{"formula": "Co2La4NiO10", "sg": "I4/mmm", "xc": "PBE+U", "largest spin moment on one atom [μB]": 1.640}